First-principles data

crystal & system & theory & remark & initial-state O 1s binding-energy shift (relative to its element's mean in the defect-free film) [eV] & initial-state O 1s binding-energy shift (relative to the same atom without the defect) [eV] \\
\hline
amorphous InGaZnO$_{4}$ cooled from the melt at 3 K/ps & O atom (bonded to 2 In and 1 Ga; to 3 In and 1 Ga without the defect; 2.94 Å from the defect) at an O vacancy holding one H (charge +1; as H on metal; the missing O was bonded to 1 In, 1 Ga and 2 Zn; nearest metals Zn at 1.8 Å, In at 2.2 Å, Zn at 2.3 Å, Zn at 3.0 Å and Ga at 3.1 Å) & r2SCAN meta-GGA & not checked against measurements; a learned potential made the glass; without the cell's charged background, about 0.2 eV higher per unit of positive charge; with the core hole its sign may differ & -0.08 & -0.29 \\